Calculated properties

According to PBEsol ΔSCF on r2SCAN+rVV10 geometries, a C atom (in a molecule with no bond to the surface; bonded to 3 H and N; one of 6 alike) of intact adsorbed ZrCp(NMe2)3 on α-cristobalite SiO2(101) with OSiMe3 and OH coverages of 2.4 and 2.4 nm⁻² (surface coverage 0.61 nm⁻²) (remark: its lab check passed, but had no case like this; one of several forms of this termination) has a core-level C 1s binding energy (from the vacuum level of the adsorbate-free surface, calibrated to one measured line) of 289.93 eV.
According to PBEsol ΔSCF on r2SCAN+rVV10 geometries, a C atom (in C4H13AlN; bonded to 3 H and N; one of 2 alike) of the adsorbed product of the step O-H* + AlH3(NEtMe2) → O-AlH2(NEtMe2)* + H2 on α-Al2O3 (0001) (hydroxylated, bridging OH: 15.3 nm⁻²) (surface coverage 0.73 nm⁻²) (remark: its lab check passed, but had no case like this; the product may have lower forms) has a core-level C 1s binding energy (from the vacuum level of the adsorbate-free surface, calibrated to one measured line) of 290.13 eV.
At the PBEsol ΔSCF on r2SCAN+rVV10 geometries level, a C atom (bonded to H, 2 C and Hf; C-C 1.41 to 1.42 Å, C-Hf 2.53 Å; one of 5 alike) of intact adsorbed HfCp2Cl2 on hydroxylated monoclinic ZrO2 (-111) facet with 4.5 μ-OH groups per nm² (surface coverage 0.75 nm⁻²) (remark: its lab check passed, but had no case like this; partly dissociated, with a bond stretched by over 18%; at best metastable, as a reacted form is lower; a bond of the surface opens) shows a core-level C 1s binding energy (from the vacuum level of the adsorbate-free surface, calibrated to one measured line) of 289.28 eV.
According to PBEsol ΔSCF on r2SCAN+rVV10 geometries, a C atom (in C6O5W; bonded to W, and to 3 Al of the surface) of reacted W(CO)6 (split into C6O5W (on Al) and O (on Al)) on adsorbate-free Al(111) (surface coverage 0.91 nm⁻²) (remark: its lab check passed, but had no case like this; other products may be lower) has a core-level C 1s binding energy (from the Fermi level, calibrated to one measured line) of 281.93 eV.
According to r2SCAN ΔSCF on r2SCAN+rVV10 geometries, a C atom (bonded to O and Co) of intact adsorbed CoCp(CO)2 on clean (-111) face of HfO2 in the monoclinic phase (surface coverage 0.76 nm⁻²) (remark: its lab check passed, but had no case like this; less sure, as electrons probably drifted into a level that the hole pulls down) has a core-level C 1s binding energy (from the vacuum level of the adsorbate-free surface, calibrated to one measured line) of 291.58 eV.
At the r2SCAN ΔSCF on r2SCAN+rVV10 geometries level, a C atom (bonded to 3 H and Si; one of 3 alike) of intact adsorbed SiMe3Cl on clean p(2×2)-reconstructed Si0.5Ge0.5(100) surface with asymmetric dimers (surface coverage 0.82 nm⁻²) (remark: its lab check passed, but had no case like this; one random arrangement of the alloy; at best metastable, as a reacted form is lower) shows a core-level C 1s binding energy (from the vacuum level of the adsorbate-free surface, calibrated to one measured line) of 289.72 eV.
At the r2SCAN ΔSCF on r2SCAN+rVV10 geometries level, a C atom (in a molecule with no bond to the surface; bonded to 3 H and N; one of 4 alike) of intact adsorbed W(NtBu)2(NMe2)2 on β-Si3N4 (0001) with surface densities of 6.0 nm⁻² for NH2 and 6.0 nm⁻² for NH (surface coverage 0.67 nm⁻²) (remark: its lab check passed, but had no case like this) shows a core-level C 1s binding energy (from the vacuum level of the adsorbate-free surface, calibrated to one measured line) of 289.96 eV.
At the r2SCAN ΔSCF on r2SCAN+rVV10 geometries level, a C atom (in C2H6N; bonded to 3 H and N; one of 2 alike) of the adsorbed product of the step Zr(NMe2)4 → Zr(NMe2)3* + NMe2* on clean Ge(100)-p(2×2) with buckled dimers (surface coverage 0.78 nm⁻²) (remark: its lab check passed, but had no case like this; the product may have lower forms) shows a core-level C 1s binding energy (from the vacuum level of the adsorbate-free surface, calibrated to one measured line) of 290.03 eV.
According to PBEsol ΔSCF on r2SCAN+rVV10 geometries, a surface C atom (bonded to 3 C, and to Hf of the adsorbate; 0.2 Å above the adsorbate-free surface's top heavy atom) beside intact adsorbed HfCl4 on bare diamond(100), with symmetric dimers (2×1) (coverage 0.99 per nm²) (remark: its lab check passed, but had no case like this; a lower magnetic state wasn't used) has a core-level C 1s binding energy (from the vacuum level of the adsorbate-free surface, calibrated to one measured line) of 289.63 eV and a core-level C 1s binding-energy shift (relative to the substrate's own line) of -1.43 eV.
According to r2SCAN ΔSCF on r2SCAN+rVV10 geometries, a C atom (in C2H3O2; bonded to 2 O and C) of the adsorbed product of the step OH* + AcOH → OAc* + H2O on OH-terminated anatase TiO2(001) (4.7 terminal OH nm⁻²) (surface coverage 0.78 nm⁻²) (remark: the real surface's full reconstruction is left out; the product may have lower forms; less sure, as electrons probably drifted into a level that the hole pulls down) has a core-level C 1s binding energy (from the vacuum level of the adsorbate-free surface, calibrated to one measured line) of 294.32 eV.
According to HSE06 ΔSCF on r2SCAN+rVV10 geometries, a C atom (bonded to H, 2 C and Co; one of 5 alike) of intact adsorbed CoCp(CO)2 on clean AlN(10-10) (surface coverage 1.08 nm⁻²) (remark: its lab check passed, but had no case like this) has a core-level C 1s binding energy (from the vacuum level of the adsorbate-free surface, calibrated to one measured line) of 290.16 eV.
At the r2SCAN ΔSCF on r2SCAN+rVV10 geometries level, a C atom (in C5H12AlO; bonded to 3 H and C) of reacted AlMe2(OiPr) (split into C5H12AlO (on Ta) and H (on Ta)) on adsorbate-free Ta(110) (surface coverage 0.81 nm⁻²) (remark: its lab check passed, but had no case like this; other products may be lower) shows a core-level C 1s binding energy (from the Fermi level, calibrated to one measured line) of 285.22 eV.
At the RPBE ΔSCF on r2SCAN+rVV10 geometries level, a C atom (in C4H10Ga; bonded to 2 H, C and Ga; one of 2 alike) of the adsorbed product of the step GaEt3 → GaEt2* + Et* on clean TiN(100) (surface coverage 0.86 nm⁻²) (remark: its lab check passed, but had no case like this; the product may have lower forms) shows a core-level C 1s binding energy (from the Fermi level, calibrated to one measured line) of 284.16 eV.
According to RPBE ΔSCF on r2SCAN+rVV10 geometries, a C atom (bonded to 3 H and N; one of 6 alike) of intact adsorbed Al(NMe2)3 on Ru(0001)-(1×1)-H with H in all fcc hollows (surface coverage 0.99 nm⁻²) (remark: its lab check passed, but had no case like this; a bond of the surface opens) has a core-level C 1s binding energy (from the Fermi level, calibrated to one measured line) of 284.95 eV.
According to r2SCAN ΔSCF on r2SCAN+rVV10 geometries, a C atom (in C3H9Si; bonded to 3 H and Si; one of 3 alike) of reacted SiMe3(NHSiMe3) (split into C3H9Si (on Si) and C3H10NSi (on Si)) on bare NiSi(010), in the setting Pnma, whose b is the shortest axis (coverage 0.44 per nm²) (remark: its lab check passed, but had no case like this; the thin slab distorts; the surface is metastable, as it has a lower form; other products may be lower) has a core-level C 1s binding energy (from the Fermi level, calibrated to one measured line) of 283.93 eV.
At the RPBE ΔSCF on r2SCAN+rVV10 geometries level, a C atom (in C2H5Zn; bonded to 2 H, C and Zn) of the adsorbed product of the step ZnEt2 → ZnEt* + Et* on adsorbate-free Ni(111) (surface coverage 1.20 nm⁻²) (remark: its lab check passed, but had no case like this; the product may have lower forms) shows a core-level C 1s binding energy (from the Fermi level, calibrated to one measured line) of 283.24 eV.